Within r²SCAN, hexagonal intermetallic Nb₂Ni₃Ga (space group P6₃/mmc, No. 194) is found to have a magnetic polarization J of 0.38 T and a spin polarization ratio at the Fermi level of 42 %. tetragonal intermetallic La₅InGa₂ (space group I4/mcm, No. 140) was studied in r²SCAN, where its magnetic polarization J equals 0.051 T and its spin polarization ratio at the Fermi level equals -19 %. triclinic C₁₀H₁₂Cl₄MnN₂ (space group P1̄, No. 2) was studied in r2SCAN+rVV10, where its magnetic polarization J equals 0.16 T. Within r2SCAN+U, monoclinic Mn₂Fe(PO₄)₃ (space group C2/c, No. 15) is found to have a magnetic polarization J of 0.16 T. Within r²SCAN, orthorhombic CuP₃O₉ (space group P2₁2₁2₁, No. 19) is found to have a magnetic polarization J of 0.15 T. HfZr3V8 (space group R3m) was studied in r²SCAN, where its magnetic polarization J equals 0.19 T and its spin polarization ratio at the Fermi level equals -23 %. Ag3AmS3 (space group R-3) was studied in r²SCAN, where its magnetic polarization J equals 0.45 T and its spin polarization ratio at the Fermi level equals 100 %. trigonal iron germanide (Fe₂Ge) (space group P3̄m1, No. 164) was studied in r²SCAN, where its magnetic polarization J equals 1.46 T and its spin polarization ratio at the Fermi level equals -44 %. orthorhombic intermetallic Ti₃Cu₄Sn₄ (space group Immm, No. 71) was studied in r²SCAN, where its magnetic polarization J equals 0.11 T and its spin polarization ratio at the Fermi level equals 4 %. Within r²SCAN, La2Ni3RuAs4 (space group P-4m2) is found to have a magnetic polarization J of 0.045 T and a spin polarization ratio at the Fermi level of 26 %. monoclinic lead neptunium chloride (Pb₂NpCl₈) (space group C2/m, No. 12) was studied in r2SCAN+rVV10, where its magnetic polarization J equals 0.11 T. Within r²SCAN, tetragonal intermetallic Zr₄CoZn (space group P4/mcc, No. 124) is found to have a magnetic polarization J of 0.053 T and a spin polarization ratio at the Fermi level of -5 %. Within r²SCAN, orthorhombic intermetallic La₃Pt (space group Cmcm, No. 63) is found to have a magnetic polarization J of 0.004 T and a spin polarization ratio at the Fermi level of 2 %. monoclinic potassium bismuth protactinium sulfide (K₂Bi₂PaS₆) (space group C2/m, No. 12) was studied in r2SCAN+rVV10, where its magnetic polarization J equals 0.036 T. In3CrCl6 (space group R-3c) was studied in r2SCAN+U+rVV10, where its magnetic polarization J equals 0.13 T. Within r²SCAN, CeBi2Cu2O4S2 (space group I4/mmm) is found to have a magnetic polarization J of 0.001 T and a spin polarization ratio at the Fermi level of 68 %.